Calculated properties

Q: What does r2SCAN+rVV10 give for Ga5As3Te3 [Pmm2] (remark: the crystal is unstable)?
A: The energy to give off solid Te is -0.10 eV per Te atom.

Q: What does optB86b-vdW give for Rh4SbTe7 [R3] (species: Te)?
A: The energy to give off solid Te is 0.54 eV per Te atom and the mass that the first step gives off as Te is 8.9 %.